Formula & Symmetry & System & Functional & Result \\
\hline
LiNi3Al2 & P-3m1 & (01-12) surface & the study of adsorption in HSE06 (starting from r2SCAN's structures) & hybrid-DFT (HSE06) adsorption energy for *H -0.89 eV; hybrid-DFT (HSE06) adsorption energy for *N -0.52 eV; difference in adsorption energies (H minus N) at the HSE06 level -0.37 eV \\
cubic Al2Ta3C & P4132 & (110) slab & the study of adsorption in HSE06 (starting from r2SCAN's structures) & hybrid-DFT (HSE06) adsorption energy for *H -1.36 eV; hybrid-DFT (HSE06) adsorption energy for *N -1.95 eV; difference in adsorption energies (H minus N) at the HSE06 level 0.59 eV \\
monoclinic VGaY2O6 & P21/c & (21-1) slab, slab: large & the study of adsorption in HSE06 (starting from r2SCAN's structures) & hybrid-DFT (HSE06) adsorption energy for *H -0.19 eV \\
cuprostibite (Cu2Sb) & - & (001) slab & the study of adsorption in HSE06 (starting from r2SCAN's structures) & hybrid-DFT (HSE06) adsorption energy for *H 0.60 eV; HSE06 adsorption energy of CO -0.43 eV; ΔE_ads(H) − ΔE_ads(CO) (HSE06) 1.03 eV \\